First-principles data

compound & symmetry & method & result \\
\hline
Mg$_{2}$HfIr$_{3}$ & Cmmm & DFT (r2SCAN) & DOS at E$_{F}$ with SOC 0.26 per eV per atom; cohesive energy E$_{c}$ including the spin-orbit interaction 5.50 eV/atom \\
Pd$_{7}$SnSb$_{2}$ & I4/mmm & DFT (r2SCAN) & Pd 4d electron count per atom (filled states) 9.4; occupied Pd 4d band centre relative to E$_{F}$ -3.30 eV; Sn 5s electron count per atom (filled states) 1.4; occupied Sn 5s band centre relative to E$_{F}$ -8.06 eV; Sn 5p electron count per atom (filled states) 2.5; occupied Sn 5p band centre relative to E$_{F}$ -4.34 eV \\
NaAgIn$_{2}$S$_{4}$ & I$\bar{4}$ & r2SCAN+rVV10 & electron effective mass m$_{n}$* (density of states) 0.21 m_0; effective density of states in the conduction band at room temperature 2.4e+18 cm^-3; energy difference between the first and second conduction bands 1.80 eV; hole effective mass m$_{p}$* 1.4 m_0; hole DOS effective mass 1.4 m_0; effective density of states at the valence band edge at room temperature 4.2e+19 cm^-3 \\
ZrTiCoIr & F-43m & DFT (r2SCAN) & on-site magnetic moment m_Zr -0.04 Bohr magnetons; on-site magnetic moment m_Ti 0.10 Bohr magnetons; on-site magnetic moment m_Co 1.66 Bohr magnetons; on-site magnetic moment m_Ir 0.20 Bohr magnetons \\
Al2TiI6Br2 & C2/m, No. 12 & r2SCAN+U+rVV10 shifted to the HSE06 gap & refractive index (589 nm, 18° from c) 2.00; b-axis refractive index at 589 nm 2.01; n (λ = 589 nm, E at 12° to a) 2.07 \\
Sc$_{2}$MgRh$_{5}$B$_{2}$ & P4/mbm & DFT (r2SCAN) & Mg NQCC (absolute value) 0.874 MHz; highest nuclear quadrupole resonance frequency of magnesium 0.262 MHz; principal EFG component V$_{zz}$ at the B site 0.30 ×10²¹ V/m²; B quadrupolar asymmetry parameter η$_{Q}$ 0.01; B NQCC (absolute value) 0.293 MHz; highest nuclear quadrupole resonance frequency of boron 0.147 MHz \\
CaBeSbH & P3m1 & DFT (r2SCAN) & electron mass m* in the basal (ab) plane 0.45 m_0; effective electron mass in the c direction 0.66 m_0 \\
BaPdZn11 & C2/m & DFT (r2SCAN) & Ba 5p electron count per atom (filled states) 6.0; occupied Ba 5p band centre relative to E$_{F}$ -13.20 eV; Pd 4d electron count per atom (filled states) 9.6; occupied Pd 4d band centre relative to E$_{F}$ -3.42 eV; Zn 3d electron count per atom (filled states) 10; occupied Zn 3d band centre relative to E$_{F}$ -7.58 eV \\